DFT results

formula  symmetry  system  observed  theory  result
shandite-type Ni₃Sn₂S₂  -  -  -  rev-vdW-DF2  density of states within about 0.2 eV of the Fermi level 0.524 states/eV per atom
CdZnS₂  #156  uniaxially strained by +1% along [11-20]  -  PW91  hole mass (harmonic mean over directions) 0.400 m_e; energy relative to the unstrained cell 0.465 meV/atom; uniaxial stress, positive in tension 0.603 GPa
Ga₂Se₃  #178  at 3 GPa  Ga2Se3 (α, sphalerite, F-43m) at ambient pressure: smallest direct gap = 2.1 eV  PBEsol  calculated smallest direct gap 1.241 eV
Cd₃Zn₂O₅  #139  -  -  LDA  volume 11.6 Å³ per atom